{"compound": "C-type Y₂O₃", "system": "Si_{Y}-v_{Y}", "method": "HSE06", "remark": "Si_Y–v_Y(+2) can rearrange into a lower defect; the host may rearrange around Si_Y–v_Y(+2); a lower state of Si_Y–v_Y(+2) may be missing; the host may rearrange around Si_Y–v_Y(+1)", "ε(+2/+1) − E_v [eV]": 0.77, "E_c − ε(+2/+1) [eV]": 4.89}
{"compound": "h-BN", "system": "B_{N}-Mg_{B}", "method": "PBE0", "ε(+2/+1) − E_v [eV]": 2.46, "ε(+1/0) − E_v [eV]": 3.01, "ε(0/−1) − E_v [eV]": 3.30}